{"formula": "V₂WMoTe₈ (vanadium tungsten molybdenum telluride)", "sg": "P3m1", "case": "neutral tellurium-site vacancy (v_{Te}) (site 7 of 8), 48-atom supercell", "xc": "r2SCAN+rVV10", "remark": "doubtful: the moment doesn't fit the electron count, so bands are partly filled on this k-mesh", "net μ_spin per cell [μB]": 5.778, "largest atomic spin magnetic moment [μB]": 1.744}
{"formula": "ordered YSe₀.₂₅S₁.₇₅", "sg": "P1", "xc": "r2SCAN meta-GGA", "direction-averaged hole mass mh (harmonic mean) [mₑ]": 0.855, "Voigt–Reuss–Hill shear modulus [GPa]": 31.38, "Hill Young's modulus EH [GPa]": 82.50, "enthalpy of mixing ΔH_mix from the C2/m end members YS₂ and YSe₂ [meV/atom]": 11.90, "ν_VRH": 0.315, "aggregate compressional wave velocity VP [km s⁻¹]": 5.458}
{"formula": "CaRuPb₂O₆ (calcium ruthenium lead oxide)", "sg": "P2₁/c", "case": "neutral lead-site vacancy (V_{Pb}), 40-atom supercell", "xc": "HSE06 hybrid DFT", "DOS within ~0.4 eV of EF [states/eV per atom]": 0.084, "spin polarization ratio near the Fermi energy [%]": 77.17, "net μ_spin per cell [μB]": 6, "largest atomic spin magnetic moment [μB]": 1.471}
{"formula": "BeCd₄Te₅ (beryllium cadmium telluride)", "sg": "Imm2", "xc": "r2SCAN meta-GGA", "a-axis length [angstrom]": 4.483, "cell parameter along the b axis [angstrom]": 22.59, "c-axis length [angstrom]": 6.396}
{"formula": "Rb₂PdI₆ (rubidium palladium iodide)", "sg": "I4/m", "case": "neutral iodine-site vacancy (V_{I}) (5-fold site), 36-atom supercell", "xc": "HSE03", "net μ_spin per cell [μB]": 1, "largest atomic spin magnetic moment [μB]": 0.336}
{"formula": "bixbyite In2O3", "sg": "Ia-3", "case": "Gd substituting for In (site 2 of 2), 1 in 16", "xc": "r2SCAN meta-GGA", "calculated widest band gap in the vicinity of the Fermi level [eV]": 1.716, "calculated energy gap between occupied and unoccupied states [eV]": 1.716, "lab value": "undoped In2O3 (Ia-3): band gap 2.6 eV (298 K, indirect)"}
{"formula": "Pt-Cu compound Pt₂Cu₃", "sg": "P4₂/m", "case": "neutral platinum-site vacancy (V_{Pt}), 40-atom supercell", "xc": "DFT (PBEsol)", "DOS within ~0.4 eV of EF [states/eV per atom]": 0.638}
{"formula": "Hf₂Zr₂S₅Te₃", "sg": "Pm", "case": "freestanding sheet, layer number N = 1", "xc": "rev-vdW-DF2", "remark": "doubtful", "WF [eV]": 5.23}
{"formula": "ZrZn₂Sb (zirconium zinc antimonide)", "sg": "I4̄m2", "case": "(100) surface plane, slab thickness = 4.0 Å", "xc": "PET-MAD-S 1.6 (machine-learned potential)", "specific surface energy [J m⁻²]": 1.18}
{"formula": "Hf-Ni compound Hf₂Ni", "sg": "I4/mcm", "case": "(101) surface plane, slab thickness = 10.0 Å", "xc": "TM", "DOS within ~0.2 eV of EF [states/eV per atom]": 1.061}
{"formula": "Ag-Sn compound Ag₃Sn", "sg": "P6₃/mmc", "case": "(0001) surface plane, slab thickness = 9.5 Å", "xc": "DFT-LDA", "remark": "doubtful: it includes the strain energy of another functional's geometry", "specific surface energy [J m⁻²]": 0.90}
{"formula": "α′-Ag3In", "sg": "Pm-3m", "case": "Ru substituting for Ag, 1 in 24", "xc": "DFT-LDA", "DOS within ~0.4 eV of EF [states/eV per atom]": 0.373}
{"formula": "Zr₄Ir₃PtGa₂Al₂", "sg": "Imm2", "xc": "r2SCAN meta-GGA", "volume [A^3/atom]": 17.3}
{"formula": "Ca₂RhAgN (calcium rhodium silver nitride)", "sg": "P4/mmm", "xc": "MACE-MPA-0 (machine-learned potential)", "volume [A^3/atom]": 19.2}
{"formula": "RuPt", "sg": "R-3m", "case": "(10-11) surface, 9.3 Å film", "xc": "r2SCAN meta-GGA", "specific surface energy [J m⁻²]": 2.38}
{"formula": "Hf-Ni-Zn-Al compound HfNi₂ZnAl₄", "sg": "I4/mmm", "case": "neutral antisite nickel on the zinc sublattice (Ni_{Zn}), 32-atom supercell", "xc": "HSEsol", "DOS within ~0.4 eV of EF [states/eV per atom]": 0.307}
{"formula": "Mg-Zr-Ta compound Mg₅Zr₂Ta₂", "sg": "Immm", "xc": "HSE06 hybrid DFT", "E_f [eV/atom]": 0.11}
{"formula": "ScSb₅Se₃Te₆", "sg": "Cm", "case": "freestanding sheet, 2L", "xc": "HSE06+D3", "calculated bandgap energy [eV]": 0.81}
{"formula": "Sc-Nb-Zn compound Sc₂NbZn", "sg": "P4/mmm", "case": "(110) surface plane, slab thickness = 4.3 Å", "xc": "HSE03", "calculated bandgap energy [eV]": 0.00}
{"formula": "In₂AlNP₂", "sg": "Imm2", "case": "(010) surface plane, slab thickness = 3.9 Å", "xc": "HSE06 hybrid DFT", "electron affinity χ [eV]": 3.57}
{"formula": "Hf₂SnS₅Se", "sg": "Cm", "xc": "r2SCAN+D3(BJ)", "electron band mass [mₑ]": 0.53}
{"formula": "PH₄Br", "sg": "P4/nmm", "case": "neutral hydrogen-site vacancy (V_{H}), 48-atom supercell", "xc": "HSE06+D3(BJ)", "calculated widest band gap in the vicinity of the Fermi level [eV]": 3.060, "calculated energy gap between occupied and unoccupied states [eV]": 1.839, "net μ_spin per cell [μB]": 1, "largest atomic spin magnetic moment [μB]": 0.319}
{"formula": "Ca-Au-In-Ga compound CaAuInGa", "sg": "C2/m", "xc": "r2SCAN meta-GGA", "a-axis length [angstrom]": 10.54, "cell parameter along the b axis [angstrom]": 4.525, "c-axis length [angstrom]": 7.247, "ρ [g/cc]": 8.111, "average nearest-neighbor distance ⟨dNN⟩ [angstrom]": 2.815, "lattice parameter β (conventional cell) [°]": 92.38}
{"formula": "Ba-Ir-Ga compound BaIrGa₂", "sg": "R3̄m", "case": "(112̄0) surface plane, slab thickness = 8.6 Å", "xc": "PET-OMat-S (machine-learned potential)", "specific surface energy [J m⁻²]": 0.79}